Simulation summary

r2SCAN+rVV10 run on Au(111)/Y2Si2O7(110) interface (remark: this method failed a lab check: a work of adhesion's change between two substrates) finished: work of separation = 0.69 J/m², work of adhesion (at most twice the metal's surface energy) = 0.69 J/m², contact angle = 116 degrees